Within ωB97X-D3(BJ), the reactant complex of the gas-phase ligand exchange Pt(CH3)2(cod) + AlCl3 → Pt(CH3)(cod)Cl + Al(CH3)Cl2 (singlet; cod: 1,5-cyclooctadiene) is found to have a Pt-C distance (bond that the reaction breaks) of 2.05 Å, a Pt-C Mayer bond order (bond that the reaction breaks) of 0.98, a Al-Cl distance (bond that the reaction breaks) of 2.14 Å, a Al-Cl Mayer bond order (bond that the reaction breaks) of 1.03, a Pt-Cl distance (bond that the reaction forms) of 3.59 Å and a Pt-Cl Mayer bond order (bond that the reaction forms) of 0.03. Within LAK on r2SCAN geometries, an H atom (of a hydroxyl; nearest O at 0.972 and 2.16 Å; its O has Ga at 1.90 Å (which has 3 O), In at 2.09 Å (6 O)) at interstitial H (charge -1; as a hydroxyl; nearest metals Ga at 2.5 Å, In at 2.6 Å, In at 2.9 Å, Ga at 3.0 Å and In at 3.1 Å) in amorphous indium-gallium oxide (3:1 In:Ga) (remark: such values missed their lab check, which had only other elements; a learned potential made the glass; metals trap two of the electrons, and in HSE06 such forms are almost never as stable as charge +1) is found to have a quadrupole coupling C_Q of ²H of 0.277 MHz and a field-gradient asymmetry η of 0.06. Within LAK on r2SCAN geometries, a Ga atom (bonded to 5 O at 1.87 to 2.09 Å) in amorphous indium gallium zinc oxide with an atomic ratio of In:Ga:Zn = 2:2:1 (defect-free, melt-quenched sample 3) (remark: such values missed their lab check; a learned potential made the glass) is found to have a quadrupole coupling C_Q of ⁷¹Ga of -20.1 MHz. the aqueous cleavage of the B-N bond of B(NH2)(OH)-NHB(NH2)2 (a cluster model of boron nitride) by OH⁻ (with 3 extra explicit water molecules and 1 M etchant, via an associative route) was studied in LC-ωPBE-D3(BJ)/SMD//B3LYP-D4 (remark: this method missed its lab check), where its Gibbs energy barrier at 25 °C (largest rise from the reactants or any minimum reached first) equals 90.2 kJ/mol and its log10 of the Eyring rate per bond in s⁻¹ (25 °C, 1 mol/L of etchant) equals -3.0. The reaction RuO4 → RuO3* + O* at a full inhibitor layer of butanal (bound by butanal → C4H7O* + ½ H2; 5.6 per nm²) on bare (100) face of TiN (1.78 nm² supercell, gas pressure 10 Pa) was studied in transition-state theory on optB88-vdW//r2SCAN+rVV10 (remark: not checked against measurements; a higher saddle may lie on the way; each molecule is taken to wait as the bound ion; from a constrained structure, not a true saddle; its electronic state is in doubt; other bonds change too; the adsorbed precursor is ionized, so this holds only at about one per cell; the inhibitors move aside, over an unknown barrier; the top may be a constrained point on the way into the layer; with estimated vibrations), where its log10 of the net rate per site in s⁻¹, ignoring competing reactions (150 °C) equals 1.1, its log10 of the net rate per site in s⁻¹, ignoring competing reactions (250 °C) equals 1.7 and its log10 of the net rate per site in s⁻¹, ignoring competing reactions (350 °C) equals 1.5. Within r2SCAN+rVV10, titanium-doped HfO2 in the polar Pca2_1 phase, Ti on 6.25% of cation sites (Hf30Ti2O64 SQS (one configuration), (111) film strained biaxially by -3%, collective polarization reversal, anions crossing the cation planes, Pbcm-mediated) is found to have a mean travel of the anions relative to the cations of 0.638 Å and an effective charge of an anion over its travel of -2.03 e. Within B2GP-PLYP-D3(BJ)//ωB97X-D3(BJ), dissociative ionization of gaseous SiFBr2I into SiFBr2 + I⁺ + 2 e⁻ by electron impact (remark: not checked against measurements) is found to have a thermochemical threshold energy at 0 K of 13.35 eV. Within ωB97M(2)//PBE0-D3(BJ), the gas-phase reaction GeMe3(NEt2) → GeMe2(NEt2) + Me is found to have a bond dissociation enthalpy at 298 K of 327.7 kJ/mol. Within DD-PBE0 on HSE06 geometries, a Ti-for-Hf substitution in monoclinic hafnium oxide (charge -2, spin 1, about C1 symmetry, nucleus: Ti with 7 O at 2.14 to 2.34 Å, part of the defect and with the most spin) (remark: transition-metal guests' couplings missed their lab check; much of the isotropic part may be the PAW potential's error; the orbital term is left out, and may be large) is found to have an isotropic ⁴⁷Ti hyperfine coupling a of 39.3 MHz. Er-substituted polar orthorhombic ZrO2 with Er on 6.25% of cation sites and 1.56% of the O sites vacant to compensate it (unstressed, disorder represented by a single Zr30Er2O63 quasirandom cell) was studied in GGA-PBEsol, where its mean static permittivity (at fixed strain) equals 26.4, its static permittivity along the long axis a (at fixed strain) equals 22.3, its static permittivity along b (at fixed strain) equals 28.2 and its static permittivity along the polar axis c (at fixed strain) equals 28.8. the gas-phase dissociative ionization e⁻ + P(NMe2)2 → P(NMe2) + NMe2⁺ + 2 e⁻ was studied in r2SCAN-D4//ωB97X-D3(BJ) (remark: not checked against measurements; a ground state's spin is unsure; the ion is taken intact, though it has a lower isomer), where its thermochemical threshold energy at 0 K equals 11.24 eV. Within B2GP-PLYP-D3(BJ)//ωB97X-D3(BJ), gas-phase negative ion formation via e⁻ + LuOF → LuO + F⁻ (remark: not checked against measurements) is found to have a thermochemical threshold energy at 0 K of 2.27 eV. Within rev-vdW-DF2, CH3CCHC* on Al/Ir-terminated IrAl(110) is found to have a net Bader charge on the adsorbate of -0.35 e, a work function change on adsorption (one adsorbate per 1.02 nm²) of -0.69 eV and a highest harmonic wavenumber of the adsorbate of 3041 cm-1. Cl on O's site in amorphous In-Ga-Zn oxide (In:Ga:Zn = 4:2:3) (at an O site originally bonded to In at 2.07 Å, In at 2.10 Å, In at 2.17 Å, Fermi level at the conduction band minimum, against ½Cl2 and ½O2) was studied in HISS (remark: a learned potential made the glass; not checked against measurements; one site in one model; the ion has left its site, so it's more like an interstitial near a neutral vacancy), where its formation energy (charge -1) equals 2.45 eV. The etch step H2O2(g) → H2O (near the surface, with no covalent bond to it) + O (on a further Si and a further Si), with the surface's Si-Si parted (the first reaction of H2O2 near the Si-Ge back bond of (*Ge)2(*GeH)SiH; Ge in place of three of the site's Si neighbours) on Si(100)(2×1)-H, one H atop each dimer atom (periodic surface cell, 1.18 nm² in area) was studied in HSE06-D3(BJ)//r2SCAN+rVV10 (remark: r2SCAN+rVV10 missed its lab check on barriers; another bond may react more easily), where its activation barrier (from the adsorbed state) equals 1.15 eV, its transition-state energy (relative to the separated reactants) equals 0.89 eV, its reverse barrier equals 5.65 eV and its overall barrier (largest rise from any state to a later one) equals 1.15 eV. Within LAK on r2SCAN geometries, a Ga atom (bonded to 5 O at 1.83 to 2.00 Å) in amorphous In-Ga oxide (In:Ga = 1:2) (defect-free, quenched sample 1) (remark: such values missed their lab check; a learned potential made the glass) is found to have a quadrupole coupling C_Q of ⁷¹Ga of -17.8 MHz.